Computed values

rev-vdW-DF2 predicts that the reaction TiF4* → TiF3* + F* on Al-terminated γ-TiAl(110) precovered with 17.5 Al per nm² (A = 1.37 nm²) (remark: the saddle has no imaginary mode on a rigid slab) has a Ti-F bond length in the transition state (breaking bond) of 3.17 angstrom, a net QTAIM charge on the adsorbate in the transition state of -1.83 e and a zero-point energy correction to the forward activation energy of -0.02 eV.